DFT results

[PBEsol] ordered Ge1.5Si1.5N4 [Pm, no. 6] (remark: doubtful: it includes the strain energy of another functional's geometry): E_f = -0.71 eV per atom
[PBEsol] InScAlN3 [P3m1, no. 156]: E_f = -1.01 eV per atom
[r2SCAN] ordered In0.5Ga0.5Sb0.5As0.5 [R3m, no. 160] (remark: doubtful): E_f = -0.24 eV per atom
[r2SCAN] V3Si4As2 [C222, no. 21] (remark: doubtful: it includes the strain energy of another functional's geometry): E_f = -0.29 eV per atom
[rev-vdW-DF2] Ta4PI [P4mm, no. 99]: E_f = -0.22 eV per atom
[LAK] ordered Mg0.5Zn0.5O [P3m1, no. 156], P3m1 atomic arrangement with 17% mixed pairs (remark: doubtful: it includes the strain energy of another functional's geometry): E_f = -2.37 eV per atom
[PBE] SrHgAsBr [Pmm2]: E_f = -0.91 eV per atom
[r2SCAN+D4] mercury telluride (HgTe) [P63/mmc, no. 194] (remark: doubtful: it includes the strain energy of another functional's geometry): E_f = -0.02 eV per atom [experiment: HgTe (cubic, F-43m): formation enthalpy = -32.2 kJ/mol (298 K)]
[PBE+U] Ba2SrCrO5 [I4/mcm, no. 140]: E_f = -2.75 eV per atom
[r2SCAN+D3(BJ)] In2PAs [R3m]: E_f = -0.36 eV per atom
[PBEsol] ZnHgSeTe [R3m]: E_f = -0.29 eV per atom
[SevenNet-0+D3(BJ) (machine-learned potential)] HfSnSi2O8 [I-4m2, no. 119]: E_f = -2.75 eV per atom